{"compound": "MgPbI4", "space_group": "P2/m", "method": "r2SCAN+rVV10", "net moment [μB per atom]": 0.00}
{"compound": "Co2CaO4", "space_group": "Pmmn", "method": "r²SCAN", "net moment [μB per atom]": 0.00}
{"compound": "Co2CaSi2", "space_group": "I4/mmm", "method": "r²SCAN", "net moment [μB per atom]": 0.00}
{"compound": "Cu3Ni2Y", "space_group": "P6/mmm", "method": "r²SCAN", "net moment [μB per atom]": 0.00}
{"compound": "ScAlO3", "space_group": "P63/mmc", "method": "r²SCAN", "net moment [μB per atom]": 0.00}
{"compound": "PdHfMgLi", "space_group": "P4/nmm", "method": "GGA-PBEsol", "net moment [μB per atom]": 0.00}
{"compound": "PdPtBe2", "space_group": "Fm-3m", "method": "GGA-PBE", "net moment [μB per atom]": 0.00}
{"compound": "Sn6NiEr2", "space_group": "Cmmm", "method": "r²SCAN", "remark": "4f moments left out", "net moment [μB per atom]": 0.00}